DFT results

According to r2SCAN+rVV10 on rev-vdW-DF2 geometries, an ordered monolayer of the thiol C12H10S (R-SH → RS* + H*, R = biphenyl-4-yl, H* on a surface anion) on bare monoclinic ZrO2(-111) (remark: this kind of calculation missed its lab check; at one density or more, protons moved, so the layer isn't quite the equation's product) has a grafting density σ with the lower energy per molecule (tested at 2.25 and 4.51) of 2.25 molecules/nm².

At the DFT-LDA level, Zr-doped t-HfO2 (P42/nmc) at 50% of cation sites, with dopants filling successive neighbouring cation planes perpendicular to the polar-phase c axis (Hf16Zr16O64 supercell, zero stress) (remark: the same calculation in r2SCAN+rVV10 missed its lab check) shows an energy relative to the polar o-phase (Pca2_1) of 39.2 meV per formula unit.

At the rev-vdW-DF2 level, COH adsorbed on Hf/N-terminated HfN(100) (remark: this method missed its lab check; the program warned about an electronic state) shows a formation energy relative to CH4(g), H2O(g) and H2(g) of 2.64 eV.

At the DFT (PBEsol) level, the band of the in-plane vibration of H bonded to three Cu (the lower in wavenumber of 2 such; one mode per cell) at the reacting site after the step aniline → NHPh* + H* (aniline dissociates at a bond to H) on clean Cu(111) surface (in-plane cell area of 0.9 nm²) (remark: not checked against measurements; the product may have lower forms) shows an infrared intensity I⊥ (per cell, field perpendicular to the surface plane) of 0.1 km/mol.